Computed values

At the r2SCAN meta-GGA level, SrIr2As2 in P3221 shows an energy above hull (E_hull) of 0.0 meV atom⁻¹, a cohesive energy of 5.08 eV atom⁻¹, a crystal density of 9.97 g/cm3 and a SOC-corrected formation energy of -0.703 eV atom⁻¹.
At the r2SCAN meta-GGA level, Hf₂ON₂ in P1 shows an electron occupation of the 5d subshell per hafnium atom of 1.9, a Hf 5d-band center vs. VBM (occupied states) of -3.53 eV, an electron occupation of the 2p subshell per oxygen atom of 4.9, an O 2p-band center vs. VBM (occupied states) of -4.51 eV, an electron occupation of the 2p subshell per nitrogen atom of 4.2 and a N 2p-band center vs. VBM (occupied states) of -2.31 eV.
At the r2SCAN meta-GGA level, Ca₂RhPtGe₄ in Amm2 shows an elastic constant C11 of 112 GPa, an elastic constant C12 of 101 GPa, an elastic constant C13 of 32.4 GPa, an elastic constant C22 of 167 GPa, an elastic constant C23 of 51.9 GPa and an elastic constant C33 of 87.6 GPa.
According to r2SCAN meta-GGA, La6InSb in P4/mmm has a La-5d N(E_F) per eV per La atom of 1.23, a La-4f N(E_F) per eV per La atom of 0.14, an In-5s N(E_F) per eV per In atom of 0.016, an In-5p N(E_F) per eV per In atom of 0.40, a Sb-5s N(E_F) per eV per Sb atom of 0.012 and a Sb-5p N(E_F) per eV per Sb atom of 0.19.
According to r2SCAN shifted to the HSE06 gap, Y₄MnS₇ in Cm has a zero-frequency electronic refractive index of 2.50, an electronic contribution to the dielectric constant of 6.25, a refractive index n (λ = 589 nm) of 2.68, a zero-frequency electronic birefringence Δn(0) of 0.076, a birefringence (λ = 589 nm) of 0.066 and an absorption threshold for vertical transitions at α = 1 μm⁻¹ of 2.61 eV.
According to r2SCAN meta-GGA, ScZrRhAu in P4mm has a nearest-neighbour Sc–Rh distance of 2.78 Å, a nearest-neighbour Zr–Rh distance of 2.85 Å and a nearest-neighbour Sc–Au distance of 2.91 Å.
According to r2SCAN meta-GGA, VFe₃Al₂ in Cmmm has a V/N of 12 Å³ per atom.
At the r2SCAN+rVV10 level, Ba₂NiIr in R3m shows a ρλ along the worst axis of 115 ×10⁻¹⁶ Ω m² and a spin polarization P of the electric current of 48 %.